Calculated properties

With hybrid DFT (HSE06), we obtain for H_i near the a-HfO₂/a-SiO₂ interface (0.8 Å into the amorphous HfO2 from interface 1, bonded to 1 O at charge +1, bonded to 2 Hf at charge -1) (remark: one site in one model) a net spin moment (charge state -1) of 0.00 μB, a length of the H atom's shortest bond, to Hf (charge state -1) of 1.929 Å and an intrinsic atomic orbital (IAO) charge of the H atom (charge state -1) of -0.27 e.